Simulation summary

Q: What does r²SCAN ΔSCF on r²SCAN+rVV10 geometries give for an O atom (in C4H13N2OSn; bonded to H and Sn; accepting an H bond from O, donating an H bond to O) of the adsorbed product of the step O-Sn(NMe2)3* + H2O → O-Sn(NMe2)2(OH)* + HNMe2 (earlier: Sn(NMe2)4 binds at O-H and loses NMe2 as HNMe2) on low-cristobalite SiO2 (101) facet terminated by single silanols at 4.9/nm² (adsorbed at a surface density of 0.61 × 10¹⁴ per cm²) (remark: its lab check passed, but had no case like this; the product may have lower forms)?
A: The O 1s binding energy (referenced to the vacuum level of the adsorbate-free surface, calibrated to one measured line) is 537.74 eV, the binding energy offset of the oxygen 1s photoemission peak from the substrate's own peak is -0.23 eV, the ΔBE_initial(O 1s) vs. substrate peak is 0.16 eV and the core-hole screening contribution to the O 1s BE shift relative to the substrate signal is -0.39 eV.